Computed values

A Si atom (bonded to 4 O, and to O of the surface) of intact adsorbed Si(OEt)4 on bare (-111) surface of monoclinic HfO2 (coverage 0.76 per nm²) was studied in r²SCAN ΔSCF on r²SCAN+rVV10 geometries (remark: its lab check passed, but had no case like this), where its core-level Si 2p3/2 binding energy (from the vacuum level of the adsorbate-free surface, calibrated to one measured line) equals 108.27 eV. Within r²SCAN with semicore states, a Ga atom (bonded to 6 O at 1.89 to 2.17 Å) in non-crystalline In-Ga oxide of metal composition In:Ga = 1:5 (defect-free, quenched sample 3) (remark: such values missed their lab check; a learned potential made the glass) is found to have a quadrupole coupling C_Q of ⁷¹Ga of -18.2 MHz. SiH4(ads) on Cl-precovered Rh(211) with an Cl areal density of 5.6 × 10^14 cm⁻² (1.07 nm² cell) was studied in rev-vdW-DF2 (remark: an adsorbed state may be short-lived; only a state on top of the layer, and a chemisorbed one may have been missed; it may split as it lands), where its net Bader charge on the adsorbate equals 0.00 e, its work function change on adsorption equals 0.00 eV and its highest harmonic wavenumber of the adsorbate equals 2178 cm-1. a single interstitial Ni atom in a-WO3 (charge +3, mean over cells' lowest sites) was studied in r2SCAN meta-GGA (remark: this method missed its lab check; a learned potential made the glass; charge or spin leaves the guest in some cells), where its distance from Ni to its nearest atom equals 1.85 Å. A C atom (in C2H6Ga; bonded to 3 H and Ga; one of 2 alike) of the adsorbed product of the step GaMe3 → GaMe2* + Me* on clean Al(111) surface (coverage 0.91 per nm²) was studied in PBEsol ΔSCF on r²SCAN+rVV10 geometries (remark: its lab check passed, but had no case like this; the product may have lower forms), where its core-level C 1s binding energy (from the Fermi level, calibrated to one measured line) equals 283.55 eV. Within DFT (PBEsol), the band of the O-H stretch of OH bonded to Hf (mixed with the O-H stretch of OH bonded to Hf and In; one mode per cell) at the reacting site after the step Hf-O-H* + InMe3 → Hf-O-InMe2* + CH4 (earlier: HfCl4 binds at O-H and loses Cl as HCl, then H2O replaces the grafted group's Cl with OH, releasing HCl (three times)) on α-cristobalite SiO2(101) with 4.9 single silanols per nm² (1.6 nm² cell) (remark: such values missed their lab check in r2SCAN+rVV10; noisy force constants; the product may have lower forms) is found to have a harmonic wavenumber of 3749 cm-1. gaseous Ni(dmae)2 (name: bis(2-dimethylaminoethoxo)nickel) was studied in B2GP-PLYP-D3(BJ)//ωB97X-D3(BJ) (remark: not checked against measurements; spin-contaminated), where its vertical ionization energy equals 6.70 eV. Within rev-vdW-DF2, an ordered monolayer of the phosphonic acid C6H7O3P (R-PO(OH)2 → RPO3H* + ½ H2, R = phenyl) on bare Nb(110) surface (remark: this kind of calculation missed its lab check; at one density or more, a packing that reacted further is lower, so the layer may not last; at one density or more, a ring has leant over, and binds through its carbons; at one density or more, a proton has passed between the heads, so the equation gives their average form) is found to have a packing density with the lowest energy per molecule (out of 3.72, 4.34 and 5.21) of 3.72 molecules/nm².